Calculated properties

Q: What does r2SCAN give for Si_i at the core of the undissociated 60° dislocation in Si (silicon) in No. 227 (Burgers vector 1/2⟨110⟩, line along ⟨110⟩, glide plane (111), core structure: glide set, with a 5/7 ring and its core atoms paired along the line, one defect per 15.4 Å of line) (remark: not checked against measurements)?
A: The charge transition level ε(+2/+1) in the bulk, relative to the VBM is 0.42 eV and the charge transition level ε(+1/0) in the bulk, relative to the VBM is 0.47 eV.